Computed values

crystal	space group	functional	r2SCAN-calculated carbon adsorption energy ΔE_C [eV]	r2SCAN-calculated oxygen adsorption energy ΔE_O [eV]	carbon adsorption energy minus oxygen adsorption energy with the r2SCAN meta-GGA functional [eV]
(013)-oriented orthorhombic CoNiSi surface	Pnma, #62	DFT-r2SCAN	2.38	-0.41	2.79